Al2 Cu1 Sc3 in P4/mmm by PBEsol → bulk modulus B 86 GPa
Zr5Ta3Co2Ni2 in Cm by MACE-MPA-0 (machine-learned potential) → bulk modulus B 152 GPa